ωB97M-V/SMD//B3LYP-D4 predicts that the aqueous cleavage of the Si-O bond of Si(OH)2-O in the ring Si(OH)2O(Si(OH)2O)2 (a cluster model of strained SiO2) by acid hydrolysis with H3O⁺ (3 additional explicit water molecules, 1 M etchant, associative mechanism) (remark: this method missed its lab check; probably too high, as the hydronium must stay beside the bond) has a gas-phase electronic part of the Gibbs energy barrier at 25 °C of -61.2 kJ/mol, a continuum solvation part of the Gibbs energy barrier at 25 °C of 73.1 kJ/mol, a zero-point part of the Gibbs energy barrier at 25 °C of 13.5 kJ/mol, a thermal enthalpy part of the Gibbs energy barrier at 25 °C of -6.6 kJ/mol and an entropic (-TΔS) part of the Gibbs energy barrier at 25 °C of 69.5 kJ/mol.